First-principles data

Task: estimate the r2SCAN shifted to the HSE06 gap result for Ba6Rh5O15 [R32].
Answer: onset of direct absorption at 10 per μm 1.89 eV and efficiency of an ideal solar cell 0.5 μm thick by direct absorption 27.3 %